Simulation summary

Bi$_{3}$Te$_{2}$Se [P$\bar{3}$m1] was studied in r2SCAN+rVV10, where its density equals 7.95 g/cm³, its energy above competing phases equals 2 meV/atom, its cohesive energy equals 2.82 eV/atom and its states at Fermi level equals 0.04 per eV per atom.
Within r²SCAN, MoScO$_{4}$ [C2/m] is found to have a density of 4.95 g/cm³, an energy above competing phases of 48 meV/atom and a cohesive energy of 6.30 eV/atom.